Relaxed structures from a DFT study of Ta on Zn's site in MgZn7Se8 (F-43m)

They can include metastable forms and reference structures, such as a clean host or a free molecule. Learned potentials proposed many of the starting structures, and made any amorphous part.

A periodic cell (Mg8Se64TaZn55, charge +2, atomic moments summing to 0.7 μB), relaxed in r2SCAN:
128
Lattice="-11.4043 0 11.4043 0 11.4043 11.4043 -11.4043 11.4043 0" pbc="T T T"
Zn -2.829 2.83 0.024
Mg -5.702 5.697 0.031
Zn -8.576 8.571 0.024
Zn -2.829 0.022 2.834
Zn -0.018 2.832 2.836
Zn -11.389 8.568 2.839
Zn -8.576 11.381 2.835
Zn -5.7 2.855 2.857
Zn -8.551 5.704 2.857
Zn -2.856 5.7 2.857
Zn -5.707 8.547 2.857
Se -4.276 4.273 4.278
Se -7.13 7.125 4.279
Se -9.981 9.972 4.284
Se -12.828 12.829 4.284
Zn -14.178 8.637 5.626
Zn -8.632 14.167 5.63
Mg -5.703 0.023 5.703
Zn -8.549 2.855 5.703
Zn -2.857 2.854 5.703
Mg -11.38 5.696 5.706
Zn -5.703 5.702 5.703
Mg -0.025 5.696 5.701
Zn -8.551 8.548 5.703
Zn -2.855 8.547 5.703
Zn -11.408 11.401 5.695
Mg -5.701 11.37 5.706
Se -7.13 4.274 7.128
Se -4.276 7.125 7.128
Se -12.834 9.976 7.148
Se -9.979 12.822 7.147
Se -9.944 7.159 7.164
Se -7.163 9.935 7.166
Se -15.649 12.866 7.164
Se -12.869 15.644 7.164
Zn -5.707 2.855 8.549
Zn -8.549 5.701 8.55
Zn -8.576 0.022 8.571
Zn -11.388 2.833 8.571
Zn -14.186 5.632 8.637
Zn -2.856 5.704 8.55
Zn -11.39 8.545 8.554
Zn -5.699 8.547 8.552
Zn -17.187 8.63 8.637
Zn -0.018 8.569 8.568
Zn -14.268 11.425 8.56
Zn -8.543 11.384 8.559
Zn -2.83 11.382 8.572
Zn -5.63 14.174 8.64
Zn -11.424 14.261 8.555
Zn -8.628 17.178 8.636
Se -7.161 7.158 9.941
Se -9.949 9.943 9.947
Se -12.861 12.859 9.949
Se -15.647 15.643 9.939
Se -9.98 4.275 9.975
Se -12.831 7.136 9.989
Se -15.677 9.98 9.989
Se -4.275 9.974 9.977
Se -18.534 12.828 9.976
Se -7.134 12.818 9.994
Se -9.981 15.667 9.988
Se -12.828 18.527 9.975
Zn -8.577 2.83 11.382
Zn -11.405 5.685 11.406
Mg -5.703 5.697 11.378
Zn -14.265 8.553 11.428
Zn -8.547 8.551 11.384
Zn -2.829 8.572 11.381
Zn -17.129 11.402 11.404
Mg -11.404 11.401 11.405
Zn -5.682 11.4 11.409
Zn -14.264 14.254 11.384
Zn -8.549 14.256 11.428
Zn -11.407 17.12 11.407
Mg -11.404 22.802 11.406
Se -12.829 4.275 12.837
Se -9.979 7.136 12.825
Se -18.535 9.973 12.835
Se -7.136 9.98 12.824
Se -15.677 12.818 12.82
Se -4.276 12.828 12.835
Se -18.573 15.638 12.834
Se -12.832 15.667 12.825
Se -9.982 18.527 12.836
Se -15.644 18.568 12.831
Se -15.649 7.159 12.872
Se -12.862 9.945 12.864
Se -21.353 12.858 12.863
Se -9.951 12.86 12.864
Se -7.163 15.644 12.873
Se -12.862 21.347 12.865
Zn -8.626 5.63 14.176
Zn -5.627 8.631 14.175
Zn -17.183 14.172 14.175
Zn -14.185 17.18 14.174
Zn -11.423 8.545 14.256
Zn -14.267 11.385 14.254
Zn -8.545 11.426 14.253
Zn -11.39 14.262 14.257
Se -12.867 7.158 15.648
Se -15.647 9.935 15.646
Se -18.568 12.83 15.649
Se -7.161 12.866 15.648
Se -21.364 15.643 15.648
Se -9.942 15.644 15.647
Se -15.706 15.666 15.643
Se -15.643 21.374 15.645
Se -9.978 9.978 15.664
Se -12.833 12.825 15.667
Se -18.5 18.535 15.661
Se -12.847 18.56 15.652
Zn -11.405 11.404 17.117
Ta -17.105 17.09 17.109
Zn -8.635 8.638 17.185
Zn -14.181 14.171 17.184
Se -12.829 9.973 18.528
Se -9.981 12.83 18.528
Se -15.646 12.833 18.57
Se -12.85 15.645 18.57
Se -18.509 15.665 18.571
Se -15.713 18.539 18.557
Se -21.368 18.561 18.564
Se -18.571 21.374 18.569
Se -21.351 21.347 21.35
Se -12.86 12.857 21.353
Se -15.641 15.639 21.383
Se -18.572 18.565 21.385

A periodic cell (Mg4Se32TaZn27, charge +3), relaxed in HSE06 with forces of up to 0.12 eV/Å left:
64
Lattice="0 11.4043 0 -11.4043 0 0 0 0 11.4043" pbc="T T T"
Zn -2.839 2.834 0.004
Zn -8.569 8.565 0.003
Se -4.267 1.425 1.421
Se -7.154 4.25 1.425
Se -1.425 4.268 1.42
Se -9.98 7.137 1.42
Se -4.245 7.16 1.432
Se -7.136 9.978 1.42
Se -1.452 9.952 1.447
Se -9.947 1.457 1.455
Zn -5.814 2.743 2.74
Zn -8.663 5.588 2.738
Zn -2.751 5.802 2.746
Zn -5.603 8.652 2.748
Zn -0.007 2.836 2.834
Zn -0.001 8.567 2.832
Zn -8.568 11.396 2.834
Zn -2.837 11.403 2.832
Se -7.158 1.431 4.242
Se -9.973 4.245 4.243
Se -1.436 7.159 4.239
Se -4.245 9.968 4.24
Se -1.425 1.424 4.261
Se -4.298 4.286 4.294
Se -7.119 7.105 4.293
Se -9.979 9.979 4.261
Zn -8.669 2.734 5.584
Zn -2.753 8.651 5.597
Mg -5.697 0 5.693
Ta -5.683 5.721 5.678
Mg 0 5.707 5.693
Zn -0.002 11.401 5.696
Zn -2.742 2.741 5.811
Zn -8.662 8.66 5.81
Se -9.98 1.423 7.136
Se -1.429 4.249 7.15
Se -7.077 4.327 7.072
Se -4.298 7.106 7.114
Se -7.154 9.974 7.149
Se -1.425 9.979 7.13
Se -4.247 1.431 7.154
Se -9.973 7.157 7.154
Zn -0.001 2.835 8.563
Zn -0.008 8.565 8.564
Zn -8.568 11.402 8.563
Zn -2.839 11.396 8.564
Zn -5.589 2.734 8.665
Zn -2.744 5.588 8.657
Zn -8.668 5.814 8.662
Zn -5.815 8.659 8.658
Se -1.459 1.456 9.943
Se -9.948 9.944 9.943
Se -7.141 1.424 9.975
Se -4.247 4.245 9.969
Se -9.979 4.263 9.974
Se -1.425 7.137 9.975
Se -7.159 7.156 9.968
Se -4.267 9.979 9.975
Mg -11.399 0.005 11.396
Zn -8.568 2.836 11.4
Mg -5.697 5.707 11.399
Zn -0.002 5.702 11.401
Zn -2.837 8.567 11.401
Zn -5.702 11.402 11.402

A periodic cell (Mg4Se32TaZn27, charge +2, net moment 1 μB), relaxed in HSE06:
64
Lattice="0 11.4043 0 -11.4043 0 0 0 0 11.4043" pbc="T T T"
Zn -2.845 2.83 0.004
Zn -8.574 8.557 0.002
Se -4.277 1.417 1.42
Se -7.16 4.243 1.425
Se -1.425 4.264 1.419
Se -9.988 7.128 1.421
Se -4.245 7.159 1.432
Se -1.453 9.948 1.447
Se -7.139 9.979 1.415
Se -9.952 1.456 1.454
Zn -5.777 2.779 2.779
Zn -0.004 2.841 2.843
Zn -8.628 5.623 2.771
Zn -2.789 5.76 2.774
Zn -5.645 8.617 2.777
Zn -0.013 8.552 2.839
Zn -8.569 11.394 2.836
Zn -2.847 11.397 2.835
Se -7.165 1.433 4.242
Se -9.96 4.245 4.248
Se -4.287 4.263 4.24
Se -7.121 7.129 4.239
Se -1.456 7.15 4.246
Se -4.249 9.957 4.241
Se -1.429 1.423 4.262
Se -9.984 9.97 4.261
Zn -8.629 2.769 5.629
Zn -2.796 8.611 5.637
Ta -5.693 5.711 5.681
Mg -0.002 5.703 5.691
Mg -5.7 11.402 5.694
Zn -0.006 11.395 5.695
Zn -2.783 2.771 5.773
Zn -8.626 8.621 5.768
Se -9.985 1.422 7.13
Se -7.102 4.287 7.138
Se -1.447 4.251 7.144
Se -9.959 7.147 7.146
Se -7.158 9.963 7.147
Se -1.43 9.969 7.128
Se -4.249 1.434 7.155
Se -4.295 7.12 7.166
Zn -5.64 2.781 8.617
Zn -0.009 2.84 8.553
Zn -2.784 5.622 8.626
Zn -8.626 5.762 8.62
Zn -0.003 8.55 8.553
Zn -5.779 8.616 8.619
Zn -8.568 11.397 8.556
Zn -2.846 11.392 8.561
Se -1.459 1.452 9.941
Se -9.954 9.941 9.939
Se -7.14 1.419 9.97
Se -4.247 4.236 9.967
Se -9.987 4.263 9.97
Se -1.423 7.131 9.972
Se -7.169 7.156 9.964
Se -4.275 9.977 9.976
Mg -11.401 0.002 11.396
Zn -8.568 2.836 11.394
Mg -5.701 5.705 11.396
Zn -0.005 5.697 11.399
Zn -2.842 8.561 11.398
Zn -5.708 11.401 11.398

A periodic cell (Mg4Se32TaZn27, charge +1, net moment 2 μB), relaxed in HSE06:
64
Lattice="0 11.4043 0 -11.4043 0 0 0 0 11.4043" pbc="T T T"
Zn -8.56 2.844 0.001
Zn -2.846 8.558 0.001
Se -4.271 1.419 1.416
Se -7.157 4.247 1.443
Se -1.419 4.268 1.414
Se -9.984 7.133 1.416
Se -4.244 7.16 1.447
Se -7.135 9.985 1.413
Se -1.452 9.952 1.447
Se -9.948 1.456 1.453
Zn -5.738 2.805 2.804
Zn -0.002 2.842 2.843
Zn -8.599 5.666 2.804
Zn -2.807 5.729 2.803
Zn -5.675 8.597 2.803
Zn -0.007 8.557 2.84
Zn -8.562 11.4 2.842
Zn -2.846 11.398 2.84
Se -7.162 1.447 4.24
Se -9.955 4.242 4.241
Se -4.237 4.235 4.232
Se -7.169 7.167 4.233
Se -1.451 7.159 4.239
Se -4.244 9.953 4.24
Se -1.421 1.419 4.266
Se -9.985 9.982 4.265
Mg -5.699 0.003 5.695
Zn 0 -0.001 5.697
Zn -8.599 2.804 5.668
Zn -2.808 2.805 5.733
Mg -11.401 5.705 5.695
Ta -5.694 5.71 5.691
Zn -8.599 8.596 5.732
Zn -2.806 8.597 5.67
Se -9.983 1.42 7.131
Se -1.418 9.986 7.13
Se -4.245 1.449 7.157
Se -7.159 4.244 7.154
Se -1.447 4.248 7.152
Se -9.955 7.159 7.157
Se -4.236 7.168 7.165
Se -7.156 9.956 7.152
Zn -5.674 2.805 8.595
Zn -0.005 2.844 8.554
Zn -8.599 5.729 8.594
Zn -2.808 5.667 8.595
Zn -5.737 8.596 8.594
Zn -0.002 8.556 8.556
Zn -8.56 11.398 8.554
Zn -2.848 11.402 8.556
Se -1.458 1.456 9.943
Se -9.948 9.946 9.943
Se -7.137 1.42 9.979
Se -4.245 4.243 9.951
Se -9.983 4.266 9.979
Se -1.42 7.133 9.98
Se -7.161 7.158 9.95
Se -4.271 9.983 9.98
Mg -11.4 0.004 11.396
Zn -5.703 0 11.4
Zn -2.848 2.842 11.401
Mg -5.699 5.705 11.398
Zn 0 5.7 11.4
Zn -8.561 8.555 11.4

A periodic cell (Mg4Se32TaZn27, net moment 3 μB), relaxed in HSE06 with forces of up to 0.14 eV/Å left:
64
Lattice="0 11.4043 0 -11.4043 0 0 0 0 11.4043" pbc="T T T"
Zn -8.547 2.857 0.001
Zn -0.01 5.705 0.005
Zn -5.698 11.394 0.005
Se -4.271 1.431 1.416
Se -7.149 4.254 1.446
Se -1.418 4.272 1.413
Se -9.973 7.132 1.416
Se -4.237 7.166 1.438
Se -7.132 9.986 1.413
Se -1.443 9.96 1.44
Se -9.944 1.46 1.451
Zn -8.547 0.004 2.842
Zn -2.847 0.004 2.838
Zn -11.4 2.856 2.842
Zn -5.681 2.863 2.839
Zn -8.54 5.722 2.839
Zn -2.831 5.719 2.826
Zn -11.4 8.557 2.838
Zn -5.684 8.573 2.826
Se -7.14 1.458 4.229
Se -9.946 4.264 4.229
Se -1.442 7.164 4.233
Se -4.239 9.962 4.233
Se -1.421 1.431 4.263
Se -4.259 4.318 4.252
Se -7.086 7.144 4.252
Se -9.973 9.982 4.263
Zn -8.621 2.783 5.645
Mg -5.695 0.001 5.691
Zn -2.844 2.865 5.674
Mg -11.403 5.709 5.691
Zn -8.539 8.559 5.674
Zn -2.831 8.573 5.678
Zn -0.01 11.394 5.688
Ta -5.87 5.534 5.864
Se -10.001 1.403 7.126
Se -4.232 1.459 7.136
Se -1.45 4.254 7.144
Se -4.258 7.146 7.081
Se -9.944 7.171 7.136
Se -7.149 9.954 7.144
Se -1.417 9.986 7.126
Se -7.322 4.082 7.319
Zn -2.847 0.004 8.543
Zn -0.005 2.856 8.541
Zn -2.844 5.723 8.535
Zn -11.399 8.557 8.543
Zn -5.681 8.559 8.535
Zn -8.548 11.398 8.541
Zn -5.649 2.783 8.619
Zn -8.621 5.755 8.619
Se -1.455 1.461 9.939
Se -4.233 4.265 9.943
Se -7.139 7.171 9.943
Se -9.943 9.949 9.939
Se -7.132 1.404 9.996
Se -9.999 4.271 9.996
Se -1.421 7.133 9.969
Se -4.271 9.983 9.969
Mg -11.394 0.01 11.39
Zn -2.848 2.855 11.396
Mg -5.695 5.709 11.403
Zn -8.548 8.556 11.396
Zn -2.844 8.559 11.395

A periodic cell (Mg4Se32TaZn27, charge -1, net moment 2 μB), relaxed in HSE06:
64
Lattice="0 11.4043 0 -11.4043 0 0 0 0 11.4043" pbc="T T T"
Mg -5.713 5.735 0.022
Zn -5.797 11.364 0.04
Zn -8.498 8.641 0.055
Se -4.29 1.431 1.39
Se -9.93 1.458 1.44
Se -1.378 4.244 1.371
Se -10.02 7.146 1.359
Se -4.15 7.142 1.37
Se -1.424 9.979 1.425
Se -7.163 4.248 1.462
Se -7.047 9.914 1.492
Zn -2.827 0.034 2.806
Zn -11.399 2.824 2.825
Zn -8.689 5.638 2.781
Zn -2.804 5.66 2.785
Zn -11.403 8.558 2.847
Zn -8.499 11.349 2.765
Zn -5.68 2.838 2.862
Zn -4.812 7.726 3.686
Se -7.491 7.374 4.026
Se -7.169 1.45 4.226
Se -1.458 7.172 4.234
Se -1.437 1.465 4.26
Se -9.989 4.209 4.258
Se -4.261 4.305 4.253
Se -10.02 10.044 4.26
Se -4.147 10.039 4.266
Ta -5.891 6.034 5.37
Zn -0.015 0.056 5.683
Zn -8.522 2.856 5.7
Zn -2.885 2.862 5.69
Mg -0.016 5.715 5.69
Zn -2.801 8.623 5.747
Mg -5.713 11.386 5.672
Zn -8.689 8.618 5.764
Se -9.968 1.452 7.119
Se -4.273 1.461 7.143
Se -7.083 4.322 7.084
Se -1.477 4.257 7.148
Se -4.258 7.153 7.101
Se -9.989 7.145 7.197
Se -7.162 9.94 7.154
Se -1.376 10.036 7.163
Zn -8.547 0.013 8.542
Zn -2.873 0.02 8.548
Zn -5.712 2.863 8.544
Zn -0.005 2.87 8.534
Zn -2.884 5.716 8.543
Zn -8.523 5.703 8.552
Zn -5.679 8.542 8.566
Zn -11.398 8.579 8.581
Se -1.462 1.478 9.928
Se -4.273 4.263 9.945
Se -1.437 7.145 9.941
Se -9.928 9.965 9.945
Se -7.131 1.441 9.961
Se -9.969 4.284 9.954
Se -7.168 7.179 9.955
Se -4.29 10.014 9.974
Mg -11.385 0.032 11.371
Zn -8.547 2.857 11.39
Zn -2.873 2.858 11.385
Zn -0.016 5.721 11.35
Zn -2.828 8.597 11.373

A periodic cell (Mg4Se32TaZn27, charge -3), relaxed in HSE06:
64
Lattice="0 11.4043 0 -11.4043 0 0 0 0 11.4043" pbc="T T T"
Zn -8.599 8.598 0.09
Se -7.121 4.153 1.345
Se -4.142 7.135 1.345
Se -4.275 1.422 1.357
Se -9.973 1.461 1.419
Se -1.417 4.285 1.355
Se -9.985 7.105 1.416
Se -7.112 9.995 1.409
Se -1.438 9.987 1.417
Zn -2.829 0.039 2.785
Zn -5.652 2.835 2.839
Zn -0.032 2.845 2.787
Zn -2.839 5.656 2.839
Zn -11.309 8.598 2.806
Zn -8.6 11.314 2.805
Zn -7.791 4.92 3.581
Zn -4.889 7.816 3.592
Se -7.564 7.596 3.808
Se -7.201 1.467 4.198
Se -1.476 1.491 4.234
Se -10.038 4.171 4.249
Se -1.464 7.21 4.195
Se -4.34 4.344 4.271
Se -9.985 9.988 4.299
Se -4.14 10.061 4.272
Ta -6.206 6.233 5.172
Mg -5.745 0.007 5.647
Zn -0.008 0.017 5.576
Zn -2.906 2.929 5.649
Mg -11.383 5.77 5.635
Zn -8.559 2.857 5.739
Zn -2.836 8.568 5.75
Zn -7.791 7.823 6.485
Se -7.119 4.357 7.049
Se -10.033 1.433 7.112
Se -4.28 1.502 7.108
Se -1.47 4.305 7.1
Se -4.339 7.135 7.06
Se -1.415 10.051 7.12
Se -10.039 7.155 7.235
Se -7.121 10.06 7.251
Zn -2.894 0.04 8.504
Zn -5.752 2.925 8.48
Zn -0.027 2.903 8.502
Zn -8.562 5.664 8.55
Zn -2.907 5.756 8.475
Zn -8.606 0.045 8.558
Zn -5.652 8.565 8.568
Zn -0.033 8.618 8.561
Se -7.16 1.491 9.914
Se -1.495 1.51 9.895
Se -4.28 4.297 9.904
Se -7.2 7.206 9.936
Se -1.477 7.17 9.914
Se -9.972 9.986 9.944
Se -10.034 4.292 9.973
Se -4.276 10.047 9.982
Zn -5.827 0.015 11.389
Mg -0.032 0.052 11.352
Zn -8.607 2.846 11.361
Zn -2.894 2.901 11.366
Mg -5.745 5.758 11.399
Zn -0.01 5.829 11.389
Zn -2.83 8.619 11.366

A periodic cell (Mg4Se32TaZn27, charge -2, net moment 1 μB), relaxed in HSE06 with forces of up to 0.21 eV/Å left:
64
Lattice="0 11.4043 0 -11.4043 0 0 0 0 11.4043" pbc="T T T"
Zn -5.819 11.398 0.009
Zn -8.583 8.591 0.095
Se -7.064 4.117 1.319
Se -4.262 1.411 1.368
Se -9.961 1.452 1.426
Se -1.413 4.279 1.363
Se -9.973 7.082 1.416
Se -4.151 7.139 1.377
Se -7.098 9.963 1.441
Se -1.417 9.974 1.431
Zn -2.816 0.021 2.795
Zn -0.034 2.825 2.781
Zn -2.833 5.645 2.831
Zn -11.299 8.583 2.821
Zn -8.588 11.307 2.81
Zn -5.619 2.815 2.855
Zn -7.984 5.059 3.312
Zn -4.955 7.821 3.596
Se -7.731 7.528 3.853
Se -7.189 1.464 4.199
Se -1.48 1.495 4.248
Se -1.468 7.202 4.202
Se -10.017 4.155 4.256
Se -4.375 4.381 4.287
Se -9.97 9.985 4.317
Se -4.146 10.036 4.274
Ta -6.291 6.219 5.175
Mg -5.715 0.023 5.643
Zn -0.006 0.019 5.587
Mg -11.365 5.784 5.63
Zn -8.552 2.831 5.736
Zn -2.912 2.955 5.651
Zn -2.829 8.572 5.765
Zn -7.901 8.027 6.394
Se -7.114 4.37 7.033
Se -4.375 7.12 7.025
Se -10.018 1.432 7.116
Se -4.264 1.508 7.109
Se -1.449 4.316 7.089
Se -1.409 10.044 7.128
Se -10.008 7.16 7.244
Se -7.067 10.088 7.291
Zn -2.913 5.755 8.448
Zn -2.886 0.04 8.514
Zn -5.73 2.925 8.481
Zn -0.024 2.904 8.499
Zn -8.607 0.052 8.583
Zn -8.558 5.67 8.567
Zn -5.613 8.556 8.591
Zn -0.03 8.62 8.579
Se -7.137 1.489 9.921
Se -1.482 1.508 9.897
Se -4.264 4.298 9.899
Se -7.187 7.203 9.935
Se -1.482 7.157 9.91
Se -10.019 4.289 9.972
Se -9.96 9.978 9.957
Se -4.259 10.041 9.998
Mg -0.027 0.047 11.357
Zn -8.609 2.825 11.353
Zn -2.887 2.89 11.365
Mg -5.712 5.768 11.383
Zn -0.011 5.813 11.383
Zn -2.817 8.609 11.386

A periodic cell (Mg4Se32TaZn27, charge +3), relaxed in DD-RSH-CAM with forces of up to 0.12 eV/Å left:
64
Lattice="0 11.4043 0 -11.4043 0 0 0 0 11.4043" pbc="T T T"
Zn -2.841 2.837 0
Zn -8.567 8.562 0
Zn -2.839 8.565 -0.001
Se -4.267 1.426 1.422
Se -9.953 1.451 1.449
Se -7.142 4.261 1.42
Se -1.427 4.266 1.422
Se -9.978 7.138 1.422
Se -4.255 7.149 1.429
Se -7.137 9.976 1.422
Se -1.445 9.959 1.441
Zn -5.811 2.749 2.746
Zn -8.657 5.591 2.743
Zn -0.004 2.839 2.836
Zn -2.755 5.799 2.75
Zn -5.606 8.647 2.752
Zn -0.004 8.564 2.834
Zn -8.566 11.4 2.836
Zn -2.84 11.401 2.834
Se -1.433 7.149 4.25
Se -7.148 1.427 4.254
Se -1.426 1.426 4.26
Se -9.976 4.255 4.254
Se -4.303 4.29 4.3
Se -7.114 7.099 4.298
Se -9.978 9.977 4.26
Se -4.255 9.971 4.25
Zn -8.662 2.741 5.59
Zn -2.757 8.646 5.6
Mg -5.697 0.001 5.692
Ta -5.686 5.719 5.68
Mg 0.001 5.707 5.692
Zn -0.002 11.403 5.697
Zn -2.748 2.746 5.808
Zn -8.657 8.655 5.807
Se -9.978 1.425 7.137
Se -4.259 1.428 7.144
Se -7.076 4.327 7.071
Se -1.425 4.261 7.139
Se -9.976 7.145 7.144
Se -4.303 7.1 7.109
Se -7.143 9.978 7.139
Se -1.428 9.977 7.132
Zn -0.003 2.837 8.56
Zn -0.005 8.563 8.561
Zn -8.566 11.4 8.56
Zn -2.841 11.4 8.561
Zn -5.595 2.741 8.658
Zn -2.749 5.591 8.652
Zn -8.66 5.808 8.655
Zn -5.812 8.654 8.652
Se -1.453 1.45 9.949
Se -9.954 9.95 9.949
Se -7.143 1.426 9.973
Se -9.978 4.262 9.972
Se -4.259 4.255 9.972
Se -7.15 7.145 9.971
Se -1.427 7.138 9.973
Se -4.266 9.978 9.973
Mg -11.398 0.005 11.396
Zn -8.565 2.839 11.403
Mg -5.697 5.707 11.398
Zn -0.001 5.7 11.4
Zn -5.703 11.403 11.401

A periodic cell (Mg4Se32TaZn27, charge +2, net moment 1 μB), relaxed in DD-RSH-CAM with forces of up to 0.11 eV/Å left:
64
Lattice="0 11.4043 0 -11.4043 0 0 0 0 11.4043" pbc="T T T"
Zn -2.845 2.83 0.003
Zn -8.575 8.556 0
Se -4.276 1.417 1.42
Se -9.957 1.451 1.449
Se -7.153 4.253 1.421
Se -1.426 4.264 1.421
Se -9.987 7.128 1.424
Se -4.25 7.152 1.429
Se -7.141 9.979 1.414
Se -1.446 9.956 1.439
Zn -5.779 2.778 2.778
Zn -0.004 2.841 2.843
Zn -8.625 5.625 2.776
Zn -2.794 5.756 2.78
Zn -5.644 8.62 2.775
Zn -0.015 8.553 2.838
Zn -8.569 11.396 2.836
Zn -2.847 11.395 2.835
Se -4.299 4.256 4.247
Se -7.11 7.133 4.242
Se -4.254 9.961 4.249
Se -7.159 1.428 4.25
Se -1.43 1.423 4.262
Se -9.965 4.251 4.256
Se -1.452 7.143 4.252
Se -9.984 9.969 4.26
Zn -8.624 2.774 5.634
Zn -2.799 8.607 5.641
Mg -5.699 0 5.694
Ta -5.693 5.712 5.682
Mg -0.001 5.704 5.691
Zn -0.006 11.395 5.694
Zn -2.786 2.775 5.769
Zn -8.621 8.615 5.762
Se -9.984 1.422 7.13
Se -4.253 1.429 7.149
Se -7.092 4.278 7.135
Se -1.441 4.258 7.136
Se -9.963 7.141 7.14
Se -7.153 9.968 7.138
Se -1.43 9.969 7.129
Se -4.305 7.126 7.162
Zn -5.639 2.779 8.618
Zn -0.011 2.839 8.553
Zn -2.788 5.623 8.62
Zn -8.622 5.757 8.613
Zn -5.782 8.617 8.62
Zn -0.002 8.55 8.553
Zn -8.568 11.395 8.556
Zn -2.846 11.393 8.562
Se -1.453 1.446 9.948
Se -9.961 9.947 9.946
Se -7.142 1.419 9.971
Se -4.253 4.245 9.971
Se -9.985 4.263 9.968
Se -7.164 7.147 9.968
Se -1.426 7.131 9.97
Se -4.276 9.977 9.976
Mg -11.399 0.003 11.395
Zn -8.567 2.837 11.396
Mg -5.7 5.707 11.396
Zn -0.005 5.697 11.397
Zn -2.841 8.562 11.399
Zn -5.709 11.402 11.397

A periodic cell (Mg4Se32TaZn27, charge +1, net moment 2 μB), relaxed in DD-RSH-CAM:
64
Lattice="0 11.4043 0 -11.4043 0 0 0 0 11.4043" pbc="T T T"
Zn -8.559 2.845 0.001
Zn -2.846 8.558 0.001
Se -9.955 1.45 1.447
Se -4.271 1.419 1.417
Se -7.149 4.255 1.437
Se -1.42 4.268 1.415
Se -9.984 7.133 1.416
Se -4.251 7.153 1.442
Se -7.136 9.984 1.414
Se -1.445 9.959 1.44
Zn -5.737 2.806 2.805
Zn -0.002 2.843 2.844
Zn -8.597 5.667 2.805
Zn -2.809 5.728 2.804
Zn -5.676 8.596 2.804
Zn -0.007 8.557 2.84
Zn -8.562 11.401 2.843
Zn -2.846 11.397 2.841
Se -7.155 1.442 4.247
Se -9.961 4.249 4.248
Se -4.24 4.237 4.236
Se -7.167 7.163 4.236
Se -1.446 7.152 4.247
Se -4.252 9.958 4.247
Se -1.422 1.419 4.266
Se -9.985 9.982 4.265
Mg -5.699 0.003 5.694
Zn 0 -0.001 5.697
Zn -8.597 2.806 5.67
Zn -2.809 2.807 5.732
Mg -11.401 5.705 5.694
Ta -5.694 5.71 5.691
Zn -8.597 8.595 5.732
Zn -2.808 8.596 5.671
Se -9.983 1.42 7.132
Se -1.441 4.256 7.144
Se -7.148 9.963 7.143
Se -1.419 9.985 7.131
Se -4.253 1.443 7.15
Se -7.157 4.246 7.152
Se -9.961 7.151 7.15
Se -4.239 7.164 7.163
Zn -5.675 2.807 8.593
Zn -0.006 2.845 8.553
Zn -8.597 5.728 8.592
Zn -2.808 5.667 8.593
Zn -5.737 8.595 8.593
Zn -0.001 8.555 8.556
Zn -8.559 11.398 8.553
Zn -2.849 11.403 8.556
Se -1.452 1.45 9.949
Se -9.954 9.952 9.95
Se -7.138 1.42 9.979
Se -4.253 4.25 9.957
Se -9.983 4.266 9.979
Se -1.421 7.133 9.98
Se -7.154 7.15 9.956
Se -4.271 9.983 9.98
Mg -11.399 0.005 11.395
Zn -5.704 0 11.4
Zn -2.849 2.843 11.4
Mg -5.699 5.705 11.398
Zn 0 5.7 11.399
Zn -8.561 8.554 11.4

A periodic cell (Mg4Se32TaZn27, net moment 3 μB), relaxed in DD-RSH-CAM with forces of up to 0.17 eV/Å left:
64
Lattice="0 11.4043 0 -11.4043 0 0 0 0 11.4043" pbc="T T T"
Zn -8.546 2.858 0.002
Zn -0.011 5.705 0.007
Zn -5.698 11.393 0.007
Se -4.271 1.432 1.416
Se -9.95 1.454 1.445
Se -7.143 4.261 1.441
Se -1.422 4.272 1.417
Se -9.972 7.132 1.416
Se -4.244 7.16 1.43
Se -7.131 9.981 1.417
Se -1.437 9.967 1.433
Zn -8.546 0.005 2.843
Zn -2.847 0.004 2.838
Zn -11.398 2.858 2.843
Zn -5.68 2.867 2.842
Zn -8.537 5.724 2.842
Zn -2.834 5.723 2.829
Zn -11.4 8.557 2.838
Zn -5.681 8.57 2.829
Se -7.133 1.454 4.235
Se -9.95 4.271 4.235
Se -1.435 7.158 4.24
Se -4.246 9.969 4.24
Se -1.422 1.432 4.263
Se -4.262 4.325 4.255
Se -7.078 7.142 4.255
Se -9.972 9.982 4.262
Zn -8.621 2.783 5.646
Mg -5.695 0.002 5.691
Zn -2.848 2.869 5.672
Mg -11.402 5.709 5.691
Zn -8.535 8.556 5.672
Zn -2.834 8.57 5.675
Zn -0.011 11.393 5.687
Ta -5.874 5.53 5.868
Se -10.002 1.401 7.126
Se -4.239 1.455 7.129
Se -1.446 4.261 7.137
Se -4.26 7.143 7.074
Se -9.948 7.164 7.129
Se -7.142 9.958 7.137
Se -1.421 9.983 7.125
Se -7.325 4.078 7.322
Zn -2.848 0.006 8.542
Zn -0.006 2.857 8.54
Zn -2.848 5.725 8.532
Zn -11.398 8.556 8.542
Zn -5.678 8.556 8.532
Zn -8.546 11.398 8.54
Zn -5.649 2.783 8.619
Zn -8.621 5.755 8.619
Se -1.45 1.455 9.945
Se -4.24 4.272 9.948
Se -7.132 7.164 9.948
Se -9.948 9.954 9.945
Se -7.133 1.403 9.997
Se -10.001 4.27 9.997
Se -1.421 7.133 9.968
Se -4.27 9.982 9.968
Mg -11.393 0.011 11.389
Zn -2.849 2.857 11.395
Mg -5.695 5.709 11.402
Zn -8.547 8.555 11.395
Zn -2.844 8.559 11.394
